DFT results

Formula & System & Method & Remark & co-adsorption energy of the two molecules in the initial state, with negative values meaning binding [eV] & Reaction energy from separated reactants to separated products [eV] & Reaction energy ΔE, separated reactants → separated products, at the most favorable site found [eV] & Reaction energy ΔE, separated reactants → adsorbed products (before desorption) [eV] & Desorption energy E$_{des}$ of both volatile products [eV] \\
\hline
α-cristobalite SiO2(101) with 4.9 single silanols per nm² & reaction O-Sn(NMe2)3* + H2O + H2O → O-Sn(NMe2)2(OH)* + HNMe2 + H2O (co-reactant's ligand exchange; following O-H* + Sn(NMe2)4 → O-Sn(NMe2)3* + HNMe2; the grafted Sn is bonded to one O of the surface), 1.63 nm² cell & RPBE//r2SCAN+rVV10 & not checked against measurements & -0.61 & -0.52 & -0.59 & -0.48 & -0.05 \\